First-principles data

monoclinic Pt3Sn4 (C2/m)
functional: SG4
density of states within about 0.4 eV of the Fermi level: 0.329 states/eV per atom

tetragonal LaPd4Se2 (P42/mnm), point defect K_La, 1 in every 4 substituted
functional: optB88-vdW
density of states within about 0.4 eV of the Fermi level: 0.569 states/eV per atom